Calculated properties

- the reaction SiBrCl* → SiCl* + Br* on Si-terminated TaSi2(10-12): harmonic transition-state theory on r²SCAN+rVV10//rev-vdW-DF2 (remark: the same calculation in rev-vdW-DF2 missed its lab check on barriers) log10 of the forward rate constant in s⁻¹ (200 °C) 10.8, log10 of the forward rate constant in s⁻¹ (300 °C) 11.1, log10 of the forward rate constant in s⁻¹ (400 °C) 11.3, log10 of the backward rate constant in s⁻¹ (300 °C, per site at unit coverages) 3.3
- the Si vacancy on Si-terminated CrB-type YSi(110), ideal cut, lowest-energy termination: PBEsol (remark: the same calculation in r2SCAN missed its lab check on pure metals' adatoms; uses lower magnetic states in which it wasn't relaxed; this ideal face wouldn't be stable in equilibrium) migration barrier (along [001]) 1.00 eV, activation energy of diffusion, formation plus migration (along [001], stoichiometric crystal at 300 °C) 1.42 eV
- N_O defect in a-In-Ga-Zn-O with a cation ratio of In:Ga:Zn = 2:1:2, O site originally coordinated by Zn (1.97 Å) and two In (2.04 and 2.09 Å): HSE06 (remark: a learned potential made the glass; not checked against measurements, and a related check on crystals missed; the RPA puts such levels lower in energy; one site in one model) transition level below conduction band (+1/-1) 0.44 eV
- aqueous equilibrium [Hf(OH)2(H2O)6]²⁺ + NO3⁻ + H⁺ ⇌ [Hf(NO3)(OH)(H2O)5]²⁺ + 2 H2O, ligand, in any protonation state: nitrate: ωB97M-V/SMD//B3LYP-D4 with 12 explicit outer waters (remark: not checked against measurements, and ωB97M-V/SMD's mean absolute error on binding constants is 1.8 log units) log10 of the equilibrium constant at 25 °C 3.8, standard Gibbs energy of reaction at 25 °C -21.4 kJ/mol
- silicon dangling bond back-bonded to three oxygen atoms near the interface of SiO2 with Si0.5Ge0.5(001) coherently strained to Si, 3.6 Å into the amorphous SiO2 from interface 2, total charge 0, reaction: Si• + H2O → Si-OH + H: LC-ωPBE + transition-state theory with a kT/h prefactor (remark: one path at one site in one model; an end point may not be fully relaxed; more than one step, with one saddle converged; the path dips below its end; not checked against measurements) log10 of the zero-point-corrected reverse rate per second (at 125 °C) -0.7, log10 of the zero-point-corrected reverse rate per second (at 400 °C) 5.1
- amorphous InGaZnO4 (cooled at 3 K/ps), O atom (bonded to 1 Ga and 3 Zn; 2.58 Å from the defect) at interstitial H (charge -1; as H on metal; nearest metals Zn at 1.8 Å, In at 2.0 Å, In at 2.4 Å, Ga at 2.7 Å and Ga at 2.7 Å): r2SCAN (remark: such values missed their lab check; a learned potential made the glass; usually not the lowest form at this charge) quadrupole coupling C_Q of ¹⁷O 1.81 MHz, field-gradient asymmetry η 0.68
- HN(CH3)2 adsorbed on the (110) facet of tetragonal-phase MoSi2 terminated by molybdenum and silicon: rev-vdW-DF2 shortest bond from adsorbate N to surface Mo 2.38 Å, C-N bond length within the adsorbate 1.48 Å
- fourth intermediate in the aqueous cleavage of the Ta-O bond of TaO(OH)2-OTaO(OH)2 (a cluster model of Ta2O5) by H2O2 (keeping its O-O bond), 3 further explicit waters, etchant at 1 mol/L, a path on which the metal first binds the new group; at this point: with the bond whole and a new group other than water on the metal: B3LYP-D4/C-PCM Ta-O distance (bond to the leaving group) 2.142 Å
- amorphous In-Ga-Zn oxide (In:Ga:Zn = 2:1:1), O atom (bonded to 2 In, 1 Ga and 1 Zn at 1.99 to 2.29 Å), defect-free, quenched sample 2: LAK on r²SCAN geometries (remark: such values missed their lab check; a learned potential made the glass) quadrupole coupling C_Q of ¹⁷O 2.30 MHz
- CCHCHC adsorbed on Rh(111) precovered with 3.0 I per nm², 1.01 nm² cell: rev-vdW-DF2 shortest bond from adsorbate C to surface Rh 1.96 Å, longest C-C bond length within the adsorbate 1.46 Å, C-H bond length within the adsorbate 1.09 Å
- clean (0001) facet of Ru, reaction RuO4 → RuO3* + O* at a full inhibitor layer of benzenethiol (bound by PhSH → C6H5* + S* + ½ H2; 1.9 per nm²), supercell area 1.57 nm², p_gas = 10 Pa: transition-state theory on optB88-vdW//r²SCAN+rVV10 (remark: not checked against measurements; other bonds change too; with estimated vibrations) log10 of the reverse rate constant in s⁻¹ (250 °C) -1.8
- Al (space group Fm-3m), hafnium on an aluminum site at a coherent twin boundary (CTB) on (111): RPBE on rescaled r²SCAN geometries (VASP) (remark: not checked against measurements; the reference site may not be converged) segregation energy (on the site nearest the fault plane, negative if bound) -0.048 eV